Computed values

## CaK2Se2 [P-3m1]
PET-OMAD-S (machine-learned potential) results
bulk modulus B: 22 GPa